Calculated properties

1. InGa3Sb3As7 (R3m): r2SCAN (remark: doubtful: it relaxed to a cell whose proportions differ from the given one's by over 8%) E_f -0.1 eV atom⁻¹
2. Ti2RhAl5 (C2/m): RPA@r²SCAN E_f -0.4 eV atom⁻¹
3. AgPt₄Ca₂Sb₃ (#115): LDA (remark: doubtful: it includes the strain energy of another functional's geometry) E_f -0.6 eV atom⁻¹
4. AlMn₂ (#189): r2SCAN (remark: doubtful: it includes the strain energy of another functional's geometry) E_f 0.1 eV atom⁻¹